First-principles data

Task: estimate the r²SCAN result for Zn3CdS4 (Pm-3m, no. 221) (remark: doubtful: the cell and its end members may not have kept one structure).
Answer: energy of mixing from CdS and ZnS in the Fm-3m structure 49.05 meV/atom